Calculated properties

We ran rev-vdW-DF2 on the COOH adsorbate on the Rh(211) slab with a pre-existing adlayer of 1.7 Cp rings/nm² (lateral cell area: 1.78 nm²) (remark: the search may have missed a lower arrangement of the layer) and found that its shortest O–Rh bond length between adsorbate and surface is 2.15 angstrom, its shortest C–Rh bond length between adsorbate and surface is 1.96 angstrom, its longest oxygen-carbon bond length in the adsorbate is 1.35 angstrom and its adsorbate O–H bond length is 0.98 angstrom.